DFT results

CdZnTe<sub>2</sub> (cadmium zinc telluride) in R3m, no. 160, point defect Va<sub>Te</sub>[0] (next to 1 Cd and 3 Zn), supercell of 28 atoms
functional: r²SCAN
mean outward shift of the defect site's first shell of neighbours: -0.002 Å
largest shift of a host atom: 1.415 Å